Calculated properties

| crystal | space group | case | theory | remark | result |
|---|---|---|---|---|---|
| diamond cubic Si | Fd-3m | As on Si's site next to interstitial Cl, net spin 1 μB at charge +1 and 0 μB at charge 0, in a metastable form at charge +1 | r2SCAN + one-dimensional multiphonon theory with HSE06 coupling | it has rearranged away from the named sites; one charge is never the lowest (negative U); one charge would lose its carrier to a band; such values missed their lab check badly, and real capture can be far faster | direct NMP hole capture cross section, 300 K, charge state 0 1.3e-16 cm² |
| α-aluminum oxide | - | (Si_Al + Y_Al) complex, charge-state-specific ground-state geometry | r2SCAN | not checked against measurements | lowest principal value of the elastic dipole tensor for q = +1, E_F = E_VBM (positive = expansive) 13.8 eV; intermediate principal value of the elastic dipole tensor (positive = expansive) for charge state +1, Fermi level at the VBM 16.9 eV; most positive principal value of the elastic dipole tensor for charge state +1, Fermi level pinned at the VBM (positive for an expansive defect) 16.9 eV |
| amine-functionalized monoclinic HfO2(001) bearing 3.8 bridging NH2 and 3.8 bridging OH groups per square nanometer | - | O atom (bonded to Ru; one of 3 alike) of intact adsorbed RuO4, adsorption density 0.95 nm⁻² | r2SCAN on r2SCAN+rVV10 geometries | the surface is metastable, as it has a lower form; less sure, as electrons probably drifted into a level that the hole pulls down | Bader charge of O with the core hole (hole charge included) -0.44 e; Bader electrons gained by the adsorbate upon core-hole creation (overestimates the charge transfer) 0.65 |
| α-cristobalite SiO2(101) surface with 4.9 single silanol groups per nm² | - | band of the bend of OH bonded to Si (mixed with the bend of CH bonded to two C and Hf; Si-O stretch of O bonded to Hf and Si; the higher in wavenumber of 2 such; one mode per cell) at the reacting site after the step O-H* + Hf(MeCp)2Me(OMe) → O-Hf(MeCp)2(OMe)* + CH4, A_cell = 1.6 nm² | PBEsol | not checked against measurements; another conformer than in r2SCAN+rVV10; the product may have lower forms; rough, from few k-points | I_IR per cell (in-plane, x + y) 3.6 km/mol |
| β-Ga2O3 (010) surface without adsorbates | - | C atom (in C4H10Al; bonded to 2 H, C and Al, and to Ga of the surface) of reacted AlEt3 (split into C4H10Al (on Ga and O) and C2H5 (on Ga)), adsorption density 0.73 nm⁻² | r2SCAN on r2SCAN+rVV10 geometries | the surface is metastable, as it has a lower form; other products may be lower | C Bader charge (ground state) -0.70 e; Bader charge of C with the core hole (hole charge included) -1.37 e; Bader electrons gained by the adsorbate upon core-hole creation (overestimates the charge transfer) 0.28 |
| clean (001) surface of monoclinic ZrO2 | - | ordered monolayer of the alcohol C4H10O (R-OH → RO* + H*, R = butyl, H* on a surface anion), molecules packed at 2.48 per nm², 2 to a cell | optB88-vdW on rev-vdW-DF2 geometries | not checked against measurements; the surface may rebuild to a lower form | average reaction energy per adsorbate (uncoated surface and gas as reference, negative = favourable) -2.45 eV |
| thermal ALD of Rh on Rh(100) from Rh(MeCp)(chd), then O2 | - | doses: 10 Pa for 2 s then 100 Pa for 10 s, with 5 s purges, chd: 1,3-cyclohexadiene | a mean-field microkinetic model on optB88-vdW//rev-vdW-DF2 (worse than guessing on published processes) | this model missed its lab check; the model has no sink for the precursor's carbon, so any that stays limits growth; no sign that the precursor is stable; saturation is unsure, as dense layers rebuild the surface | upper edge of the ALD window within the scanned range of 50 to 400 °C 400 °C |
| Ti at the coincidence interface of Ir(111) with TiN(001) | - | one solute atom per 1.02 nm², matched at 16:11 surface cells, rotated by 4.3°, TiN strained by 3.6% and 0.3% | r2SCAN | this method missed its lab check; an idealized interface, with no sites tried inside the TiN | solute-induced change in the work of separation per solute atom in the Rice-Wang model, solute on the TiN side after fracture (negative = embrittling) 4.98 eV; W_sep(segregated) − W_sep(clean) per unit area, solute on the TiN fracture surface 0.78 J m⁻² |
| single Al atom adsorbed at the B step edge (triangular microfacet) of Pt(111) | - | - | transition-state theory on r2SCAN+rVV10 with PBEsol's prefactor | this method missed its lab check on barriers; the slab's magnetism may be an artefact; the prefactor is assumed, and may be tenfold off | interlayer mass-transport rate per path, exchange mechanism, downward, at 25 °C 1.1e+07 s⁻¹; interlayer mass-transport rate per path, exchange mechanism, downward, at 100 °C 1.4e+08 s⁻¹; interlayer mass-transport rate per path, exchange mechanism, downward, at 250 °C 2.8e+09 s⁻¹; interlayer mass-transport rate per path, exchange mechanism, downward, at 400 °C 1.4e+10 s⁻¹ |